- pristine surface of amorphous InGaZnO₄, F atom (bonded to Ga of the surface; F-surface Ga 1.75 Å) of reacted NF3 (split into NO (with O from the slab, on O), F (on In and Zn) and 2 × F (on Ga)), θ = 0.86 nm⁻²: r²SCAN ΔSCF on r²SCAN+rVV10 geometries (remark: its lab check passed, but had no case like this; one small patch, and a learned potential made the glass; other products may be lower) F 1s binding energy (referenced to the vacuum level of the adsorbate-free surface, calibrated to one measured line) 689.97 eV
- bare RuAl(110), F atom (bonded to C; one of 6 alike) of intact adsorbed hexafluoroacetylacetone (enol), coverage 1.00 per nm²: r²SCAN ΔSCF on r²SCAN+rVV10 geometries (remark: its lab check passed, but had no case like this) F 1s BE (vs. E_F, one-point calibration to experiment) 687.46 eV
- amorphous Si₃N₄ with NH₂ and NH surface densities of 4.3 and 4.3 nm⁻², respectively, F atom (bonded to Si of the surface; the higher in binding energy of 2 such) of reacted F2 (split into 2 × F (on Si)), θ = 0.86 nm⁻²: PBEsol ΔSCF on r²SCAN+rVV10 geometries (remark: its lab check passed, but had no case like this; one small patch, and a learned potential made the glass; the surface is metastable, as it has a lower form; other products may be lower) F 1s binding energy (referenced to the vacuum level of the adsorbate-free surface, calibrated to one measured line) 689.97 eV
- HfO₂(001) (monoclinic, fluorinated, bridging F: 7.6 nm⁻²), surface F atom (bonded to 2 Hf; level with the surface's top heavy atom; one of 4 alike): r²SCAN ΔSCF on r²SCAN+rVV10 geometries (remark: its lab check passed, but had no case like this; one of several forms of this termination; the surface is metastable, as it has a lower form) F 1s core-electron binding energy (CEBE) relative to vacuum after calibration to a single measured line 690.91 eV
- amorphous SiO₂ bearing 4.1 silicon-bound CH₃ groups per square nanometer, F atom (bonded to Si of the surface) of reacted BF3 (split into CH3BF2 (with CH3 from the slab, with no bond to the surface) and F (on Si)), θ = 0.69 nm⁻²: PBEsol ΔSCF on r²SCAN+rVV10 geometries (remark: its lab check passed, but had no case like this; one small patch, and a learned potential made the glass; other products may be lower) F 1s binding energy (referenced to the vacuum level of the adsorbate-free surface, calibrated to one measured line) 691.61 eV
- Si(100)-(2×1), with one OH and one H on each dimer, and every OH on the same side of the row, F atom (in C4F5; bonded to C; F-C 1.32 Å; one of 4 alike) of reacted hexafluorobutadiene (split into C4F5 (on Si) and F (on Si)), coverage 0.85 per nm²: PBEsol ΔSCF on r²SCAN+rVV10 geometries (remark: its lab check passed, but had no case like this; other products may be lower) F 1s binding energy (referenced to the vacuum level of the adsorbate-free surface, calibrated to one measured line) 692.92 eV
- amorphous Al2O3 with 7.2 F per nm², surface F atom (bonded to Al; accepting an H bond from S; 0.3 Å above the adsorbate-free surface's top heavy atom) beside intact adsorbed H2S, coverage 0.90 per nm²: PBEsol ΔSCF on r²SCAN+rVV10 geometries (remark: its lab check passed, but had no case like this; one small patch, and a learned potential made the glass; the surface is metastable, as it has a lower form; a bond of the surface opens) F 1s binding energy (referenced to the vacuum level of the adsorbate-free surface, calibrated to one measured line) 691.34 eV
- Ru(0001)-(2×2) with 0.25 ML of O in hcp sites, F atom (bonded to W, and to Ru of the surface; one of 2 alike) of intact adsorbed WF6, θ = 0.99 nm⁻²: r²SCAN ΔSCF on r²SCAN+rVV10 geometries (remark: its lab check passed, but had no case like this; partly dissociated, with a bond stretched by over 18%; a bond of the surface opens) F 1s BE (vs. E_F, one-point calibration to experiment) 683.30 eV
- bare Mo(110), F atom (bonded to 2 Mo of the surface) of the adsorbed product of the step WF5* → WF4* + F* (earlier: WF6 dissociates at its bond to F), coverage 0.89 per nm²: r²SCAN ΔSCF on r²SCAN+rVV10 geometries (remark: its lab check passed, but had no case like this; the product may have lower forms) F 1s BE (vs. E_F, one-point calibration to experiment) 684.14 eV